Simulation summary

* monoclinic ScSb3STe5 (space group Pm): r²SCAN+D3(BJ) E_form -0.5 eV atom⁻¹
* tetragonal HfTiMnRh (space group P4mm): MACE-MPA-0 (machine-learned potential) bulk modulus B 169 GPa